Computed values

1. Cd3Zn2TeSe4 (Imm2), interstitial Ag: r²SCAN+rVV10 relaxation volume Ω_rel of an interstitial silver atom 16.4 Å^3, change in total magnetic moment of the cell on adding one Ag atom 0.00 μ_B
2. Zn5Te4Se (P3m1), interstitial Ag: r²SCAN+rVV10 relaxation volume Ω_rel of an interstitial silver atom 16.6 Å^3, change in total magnetic moment of the cell on adding one Ag atom 0.00 μ_B
3. Cd5TeSe4 (P3m1, #156), silver at an interstitial site (Ag(i)): r²SCAN+rVV10 relaxation volume Ω_rel of an interstitial silver atom 15.1 Å^3, change in total magnetic moment of the cell on adding one Ag atom 0.00 μ_B
4. MgCd3Te4 (Amm2, #38), silver at an interstitial site (Ag(i)): r²SCAN+rVV10 relaxation volume Ω_rel of an interstitial silver atom 17.7 Å^3, change in total magnetic moment of the cell on adding one Ag atom 0.00 μ_B
5. Mg3BN3 (P63/mmc, #194), silver at an interstitial site (Ag(i)): r²SCAN relaxation volume Ω_rel of an interstitial silver atom 12.3 Å^3, change in total magnetic moment of the cell on adding one Ag atom 0.00 μ_B
6. Na2CdGe2Se6 (Cc), interstitial Ag: r²SCAN relaxation volume Ω_rel of an interstitial silver atom 13.0 Å^3, change in total magnetic moment of the cell on adding one Ag atom 0.00 μ_B
7. Gd3Ga5O12 (Ia-3d, #230), silver at an interstitial site (Ag(i)): r²SCAN relaxation volume Ω_rel of an interstitial silver atom 26.8 Å^3, change in total magnetic moment of the cell on adding one Ag atom 0.93 μ_B
8. Ni5Ge2 (P63cm), interstitial Ag: r²SCAN (remark: with one Ni atom pushed out of its site) relaxation volume Ω_rel of an interstitial silver atom 15.3 Å^3
9. BaTi6O13 (P-1, #2), silver at an interstitial site (Ag(i)): r²SCAN relaxation volume Ω_rel of an interstitial silver atom -5.2 Å^3, change in total magnetic moment of the cell on adding one Ag atom 1 μ_B
10. HgCd4S5 (R3m, #160), silver at an interstitial site (Ag(i)): r²SCAN+rVV10 relaxation volume Ω_rel of an interstitial silver atom 20.5 Å^3, change in total magnetic moment of the cell on adding one Ag atom 0.00 μ_B